Computed values

crystal & case & functional & remark & result \\
\hline
a-InZnO (In:Zn = 1:3) & O atom (bonded to 2 In and 1 Zn; 3.59 Å from the defect) at an O vacancy holding one H (charge -1; as H on metal; the missing O was bonded to 3 In and 1 Zn; nearest metals In at 1.6 Å, In at 2.0 Å, Zn at 2.3 Å, In at 2.7 Å and In at 3.6 Å) & DFT (r2SCAN) & not checked against measurements; a learned potential made the glass; it may ionize in a larger cell; metals trap two of the electrons, and in HSE06 such forms are almost never as stable as charge +1; without the cell's charged background, about 0.2 eV higher per unit of positive charge; with the core hole its sign may differ & O 1s binding energy shift without final-state effects, relative to the O average in the defect-free film -0.37 eV; initial-state contribution to the O 1s binding energy shift, referenced to the same atom with no defect present -0.09 eV \\
a-GaZnO (Ga:Zn = 1:2) & O atom (bonded to 4 Zn; 3.53 Å from the defect) at an O vacancy (charge 0; the missing O was bonded to 1 Ga and 2 Zn; nearest metals Zn at 1.3 Å, Ga at 1.6 Å, Zn at 2.2 Å, Zn at 3.4 Å and Ga at 3.4 Å) & DFT (r2SCAN) & not checked against measurements; a learned potential made the glass; with the core hole its sign may differ & O 1s binding energy shift without final-state effects, relative to the O average in the defect-free film 0.02 eV; initial-state contribution to the O 1s binding energy shift, referenced to the same atom with no defect present 0.03 eV \\
In$_{2}$O$_{3}$ in the amorphous state & O atom (bonded to 3 In; 2.77 Å from the defect) at interstitial H (charge -1; as H on metal; nearest metals In at 1.9 Å, In at 2.0 Å, In at 2.8 Å, In at 3.0 Å and In at 3.3 Å) & DFT (r2SCAN) & not checked against measurements; a learned potential made the glass; usually not the lowest form at this charge; without the cell's charged background, about 0.2 eV higher per unit of positive charge; with the core hole its sign may differ & O 1s binding energy shift without final-state effects, relative to the O average in the defect-free film -0.37 eV; initial-state contribution to the O 1s binding energy shift, referenced to the same atom with no defect present -0.24 eV \\
amorphous In-Zn oxide (In:Zn = 1:2) & O atom (bonded to 1 In and 3 Zn; 3.15 Å from the defect) at an O vacancy holding one H (charge +1; as H on metal; the missing O was bonded to 1 In and 3 Zn; nearest metals Zn at 1.9 Å, Zn at 1.9 Å, In at 2.4 Å, Zn at 2.8 Å and In at 3.0 Å) & DFT (r2SCAN) & not checked against measurements; a learned potential made the glass; includes a lasting rearrangement of the glass; without the cell's charged background, about 0.2 eV higher per unit of positive charge; with the core hole its sign may differ & O 1s binding energy shift without final-state effects, relative to the O average in the defect-free film 0.29 eV; initial-state contribution to the O 1s binding energy shift, referenced to the same atom with no defect present -0.11 eV \\
a-InZnO (In:Zn = 1:1) & O atom (bonded to 1 In and 3 Zn; 3.55 Å from the defect) at interstitial H (charge +1; as a hydroxyl; nearest metals Zn at 2.5 Å, Zn at 2.5 Å, Zn at 2.5 Å, In at 2.7 Å and In at 2.8 Å) & DFT (r2SCAN) & not checked against measurements; a learned potential made the glass; includes a lasting rearrangement of the glass; without the cell's charged background, about 0.2 eV higher per unit of positive charge; with the core hole its sign may differ & O 1s binding energy shift without final-state effects, relative to the O average in the defect-free film 0.02 eV; initial-state contribution to the O 1s binding energy shift, referenced to the same atom with no defect present 0.31 eV \\
In-Ga-Zn oxide (amorphous, 1:2:1 metal atomic ratio) & O atom (bonded to 2 Ga and 1 Zn; 3.17 Å from the defect) at an O vacancy (charge 0; the missing O was bonded to 1 In and 2 Ga; nearest metals Ga at 1.6 Å, Ga at 1.6 Å, In at 2.9 Å, Ga at 3.1 Å and Zn at 3.1 Å) & DFT (r2SCAN) & not checked against measurements; a learned potential made the glass; with the core hole its sign may differ & O 1s binding energy shift without final-state effects, relative to the O average in the defect-free film 0.36 eV; initial-state contribution to the O 1s binding energy shift, referenced to the same atom with no defect present -0.12 eV \\
amorphous In-Ga oxide (In:Ga = 1:1) & O atom (bonded to 1 In and 2 Ga; 3.55 Å from the defect) at an O vacancy (charge +2; the missing O was bonded to 2 In and 1 Ga; nearest metals In at 2.1 Å, In at 2.7 Å, Ga at 3.0 Å, Ga at 3.0 Å and Ga at 3.2 Å) & DFT (r2SCAN) & not checked against measurements; a learned potential made the glass; includes a lasting rearrangement of the glass; without the cell's charged background, about 0.2 eV higher per unit of positive charge; with the core hole its sign may differ & O 1s binding energy shift without final-state effects, relative to the O average in the defect-free film -0.26 eV; initial-state contribution to the O 1s binding energy shift, referenced to the same atom with no defect present -0.11 eV \\
amorphous In-Ga-Zn oxide (In:Ga:Zn = 2:1:1) & O atom (bonded to 2 In and 1 Ga; 3.54 Å from the defect) at an O vacancy (charge 0; the missing O was bonded to 2 In, 1 Ga and 1 Zn; nearest metals Ga at 2.2 Å, Zn at 2.2 Å, In at 2.3 Å, In at 2.6 Å and In at 3.0 Å) & DFT (r2SCAN) & not checked against measurements; a learned potential made the glass; includes a lasting rearrangement of the glass; with the core hole its sign may differ & O 1s binding energy shift without final-state effects, relative to the O average in the defect-free film -0.34 eV; initial-state contribution to the O 1s binding energy shift, referenced to the same atom with no defect present 0.29 eV \\
amorphous InGaZnO4 & O atom (bonded to 1 In, 2 Ga and 1 Zn; 2.49 Å from the defect) at an O vacancy with one H 4.1 Å away (charge -1; as H on metal; the missing O was bonded to 2 Ga and 1 Zn; the metals nearest to the vacant site are In at 2.0 Å, In at 2.1 Å, In at 2.4 Å, Ga at 2.8 Å and Ga at 3.5 Å) & DFT (r2SCAN) & not checked against measurements; a learned potential made the glass; it may ionize in a larger cell; metals trap two of the electrons, and in HSE06 such forms are almost never as stable as charge +1; without the cell's charged background, about 0.2 eV higher per unit of positive charge; with the core hole its sign may differ & O 1s binding energy shift without final-state effects, relative to the O average in the defect-free film -0.25 eV; initial-state contribution to the O 1s binding energy shift, referenced to the same atom with no defect present -0.58 eV \\
amorphous In-Ga-Zn oxide (In:Ga:Zn = 1:4:1) & O atom (bonded to 1 In and 2 Ga; 2.71 Å from the defect) at interstitial H (charge -1; as H on metal; nearest metals In at 1.8 Å, Ga at 2.2 Å, Ga at 2.5 Å, Ga at 2.7 Å and In at 2.8 Å) & DFT (r2SCAN) & not checked against measurements; a learned potential made the glass; usually not the lowest form at this charge; includes a lasting rearrangement of the glass; without the cell's charged background, about 0.2 eV higher per unit of positive charge; with the core hole its sign may differ & O 1s binding energy shift without final-state effects, relative to the O average in the defect-free film -0.15 eV; initial-state contribution to the O 1s binding energy shift, referenced to the same atom with no defect present -0.07 eV \\
In-Ga-Zn oxide (amorphous, 5:1:3 metal atomic ratio) & O vacancy holding one H (charge -1; with two electrons trapped on metals) & DFT (r2SCAN) & not checked against measurements; a learned potential made the glass; without the cell's charged background, about 0.2 eV higher per unit of positive charge; with the core hole its sign may differ; most sites may ionize in a larger cell; most sites are probably less stable than at charge +1 & initial-state O 1s BE shift (avg. over O within 4 Å of the defect vs. same atoms without it, avg. of 18 sites) -0.10 eV; defect-induced change in the average initial-state 1s binding energy of the same oxygen atoms within 4 Å of the defect (minimum across 18 sites) -0.27 eV; defect-induced change in the average initial-state 1s binding energy of the same oxygen atoms within 4 Å of the defect (maximum across 18 sites) 0.07 eV \\
a-InGaO (In:Ga = 1:2) & O atom (bonded to 1 In and 3 Ga; 2.72 Å from the defect) at an O vacancy holding two H (charge +2; as one H on metal and a hydroxyl; the missing O was bonded to 3 Ga; nearest metals Ga at 1.8 Å, Ga at 2.3 Å, Ga at 2.7 Å, Ga at 3.0 Å and Ga at 3.0 Å) & DFT (r2SCAN) & not checked against measurements; a learned potential made the glass; without the cell's charged background, about 0.2 eV higher per unit of positive charge; with the core hole its sign may differ & O 1s binding energy shift without final-state effects, relative to the O average in the defect-free film 0.79 eV; initial-state contribution to the O 1s binding energy shift, referenced to the same atom with no defect present 0.03 eV \\
amorphous In-Ga-Zn oxide (In:Ga:Zn = 3:2:1) & O atom (bonded to 3 In and 1 Zn; 3.65 Å from the defect) at interstitial H (charge +1; as a hydroxyl; nearest metals In at 2.6 Å, In at 2.6 Å, Ga at 2.6 Å, Ga at 2.7 Å and In at 3.0 Å) & DFT (r2SCAN) & not checked against measurements; a learned potential made the glass; without the cell's charged background, about 0.2 eV higher per unit of positive charge; with the core hole its sign may differ & O 1s binding energy shift without final-state effects, relative to the O average in the defect-free film 0.40 eV; initial-state contribution to the O 1s binding energy shift, referenced to the same atom with no defect present 0.06 eV \\
a-InGaO (In:Ga = 1:5) & O atom (bonded to 1 In and 2 Ga; 2.17 Å from the defect) at an O vacancy (charge 0; the missing O was bonded to 1 In and 2 Ga; nearest metals Ga at 1.3 Å, Ga at 1.8 Å, In at 2.4 Å, Ga at 3.3 Å and Ga at 3.6 Å) & DFT (r2SCAN) & not checked against measurements; a learned potential made the glass; with the core hole its sign may differ & O 1s binding energy shift without final-state effects, relative to the O average in the defect-free film -0.21 eV; initial-state contribution to the O 1s binding energy shift, referenced to the same atom with no defect present 0.17 eV \\
amorphous Ga-Zn oxide (Ga:Zn = 2:1) & O atom (bonded to 2 Ga and 1 Zn; 2.76 Å from the defect) (the higher in shift of 2 such) at an O vacancy holding one H (charge -1; as H on metal; the missing O was bonded to 2 Ga and 1 Zn; nearest metals Zn at 1.8 Å, Ga at 1.8 Å, Ga at 2.4 Å, Ga at 3.0 Å and Ga at 3.2 Å) & DFT (r2SCAN) & not checked against measurements; a learned potential made the glass; it may ionize in a larger cell; metals trap two of the electrons; without the cell's charged background, about 0.2 eV higher per unit of positive charge; with the core hole its sign may differ & O 1s binding energy shift without final-state effects, relative to the O average in the defect-free film 0.45 eV; initial-state contribution to the O 1s binding energy shift, referenced to the same atom with no defect present -0.13 eV \\
In-Ga-Zn oxide (amorphous, 3:1:2 metal atomic ratio) & O atom (bonded to 1 In, 1 Ga and 2 Zn; 2.90 Å from the defect) at an O vacancy holding one H (charge -1; as H on metal; the missing O was bonded to 1 In and 2 Zn; nearest metals Zn at 1.8 Å, In at 1.9 Å, Zn at 1.9 Å, In at 3.1 Å and Ga at 3.5 Å) & DFT (r2SCAN) & not checked against measurements; a learned potential made the glass; it may ionize in a larger cell; metals trap two of the electrons, and in HSE06 such forms are almost never as stable as charge +1; without the cell's charged background, about 0.2 eV higher per unit of positive charge; with the core hole its sign may differ & O 1s binding energy shift without final-state effects, relative to the O average in the defect-free film 0.46 eV; initial-state contribution to the O 1s binding energy shift, referenced to the same atom with no defect present 0.07 eV \\
amorphous In-Zn oxide (In:Zn = 2:1) & O atom (bonded to 2 In and 1 Zn; 3.79 Å from the defect) at interstitial H (charge -1; as a hydroxyl; nearest metals In at 2.4 Å, In at 2.5 Å, In at 2.6 Å, Zn at 2.6 Å and In at 2.9 Å) & DFT (r2SCAN) & not checked against measurements; a learned potential made the glass; the structure isn't a minimum in HSE06; it may ionize in a larger cell; metals trap two of the electrons, and in HSE06 such forms are almost never as stable as charge +1; includes a lasting rearrangement of the glass; without the cell's charged background, about 0.2 eV higher per unit of positive charge; with the core hole its sign may differ & O 1s binding energy shift without final-state effects, relative to the O average in the defect-free film -0.53 eV; initial-state contribution to the O 1s binding energy shift, referenced to the same atom with no defect present 0.16 eV \\
a-GaZnO (Ga:Zn = 1:5) & O atom (bonded to 1 Ga and 3 Zn; 3.15 Å from the defect) at an O vacancy (charge 0; the missing O was bonded to 4 Zn; nearest metals Zn at 1.6 Å, Zn at 1.7 Å, Zn at 1.9 Å, Zn at 2.4 Å and Zn at 3.1 Å) & DFT (r2SCAN) & not checked against measurements; a learned potential made the glass; with the core hole its sign may differ & O 1s binding energy shift without final-state effects, relative to the O average in the defect-free film -0.10 eV; initial-state contribution to the O 1s binding energy shift, referenced to the same atom with no defect present -0.32 eV \\
In-Ga-Zn oxide (amorphous, 1:1:2 metal atomic ratio) & O atom (bonded to 1 Ga and 3 Zn; 3.16 Å from the defect) at an O vacancy with one H 3.7 Å away (charge -1; as H on metal; the missing O was bonded to 2 Ga and 1 Zn; the metals nearest to the vacant site are Zn at 1.4 Å, In at 1.9 Å, Zn at 2.3 Å, Ga at 3.0 Å and Zn at 3.3 Å) & DFT (r2SCAN) & not checked against measurements; a learned potential made the glass; metals trap two of the electrons, and in HSE06 such forms are almost never as stable as charge +1; without the cell's charged background, about 0.2 eV higher per unit of positive charge; with the core hole its sign may differ & O 1s binding energy shift without final-state effects, relative to the O average in the defect-free film -0.04 eV; initial-state contribution to the O 1s binding energy shift, referenced to the same atom with no defect present -0.33 eV \\
a-InGaO (In:Ga = 2:1) & O atom (bonded to 2 In and 2 Ga; 3.18 Å from the defect) at interstitial H (charge +1; as a hydroxyl; nearest metals Ga at 2.4 Å, Ga at 2.4 Å, Ga at 2.4 Å, In at 2.8 Å and In at 2.9 Å) & DFT (r2SCAN) & not checked against measurements; a learned potential made the glass; without the cell's charged background, about 0.2 eV higher per unit of positive charge; with the core hole its sign may differ & O 1s binding energy shift without final-state effects, relative to the O average in the defect-free film -0.05 eV; initial-state contribution to the O 1s binding energy shift, referenced to the same atom with no defect present 0.11 eV \\
a-InZnO (In:Zn = 1:5) & O atom (bonded to 1 In and 3 Zn; 3.60 Å from the defect) at interstitial H (charge +1; as a hydroxyl; nearest metals Zn at 2.2 Å, Zn at 2.3 Å, Zn at 2.5 Å, Zn at 2.8 Å and Zn at 2.9 Å) & DFT (r2SCAN) & not checked against measurements; a learned potential made the glass; without the cell's charged background, about 0.2 eV higher per unit of positive charge; with the core hole its sign may differ & O 1s binding energy shift without final-state effects, relative to the O average in the defect-free film 0.72 eV; initial-state contribution to the O 1s binding energy shift, referenced to the same atom with no defect present 0.41 eV \\
amorphous Ga-Zn oxide (Ga:Zn = 1:1) & O atom (bonded to 2 Ga and 1 Zn; 3.54 Å from the defect) at interstitial H (charge +1; as a hydroxyl; nearest metals Ga at 2.4 Å, Ga at 2.5 Å, Ga at 2.6 Å, Zn at 2.9 Å and Zn at 3.1 Å) & DFT (r2SCAN) & not checked against measurements; a learned potential made the glass; includes a lasting rearrangement of the glass; without the cell's charged background, about 0.2 eV higher per unit of positive charge; with the core hole its sign may differ & O 1s binding energy shift without final-state effects, relative to the O average in the defect-free film -0.05 eV; initial-state contribution to the O 1s binding energy shift, referenced to the same atom with no defect present -0.04 eV \\
In-Ga-Zn oxide (amorphous, 4:2:3 metal atomic ratio) & O atom (bonded to 2 Ga and 1 Zn; 3.34 Å from the defect) at an O vacancy (charge 0; the missing O was bonded to 1 In, 1 Ga and 1 Zn; nearest metals Ga at 1.7 Å, Zn at 1.9 Å, In at 2.4 Å, Zn at 3.0 Å and Zn at 3.5 Å) & DFT (r2SCAN) & not checked against measurements; a learned potential made the glass; with the core hole its sign may differ & O 1s binding energy shift without final-state effects, relative to the O average in the defect-free film 0.14 eV; initial-state contribution to the O 1s binding energy shift, referenced to the same atom with no defect present 0.09 eV \\
a-InGaO (In:Ga = 3:1) & O atom (bonded to 4 In; 3.56 Å from the defect) (the higher in shift of 2 such) at an O vacancy (charge 0; the missing O was bonded to 2 In and 1 Ga; nearest metals In at 1.9 Å, In at 2.1 Å, Ga at 2.1 Å, In at 3.4 Å and In at 3.5 Å) & DFT (r2SCAN) & not checked against measurements; a learned potential made the glass; it may ionize in a larger cell; with the core hole its sign may differ & O 1s binding energy shift without final-state effects, relative to the O average in the defect-free film 0.03 eV; initial-state contribution to the O 1s binding energy shift, referenced to the same atom with no defect present -0.02 eV \\